Calculations on orthorhombic AlMnSi (space group Pnma) with SCAN+rVV10 (remark: doubtful) yield an electron effective mass of 1.08 m_e.
Calculations on P at the Se position (site 3 of 3) in triclinic WSe$_{6}$ICl$_{6}$ (space group P-1) (site fraction 1/12) with r2SCAN+D3(BJ) yield a substitutional energy of 0.41 eV.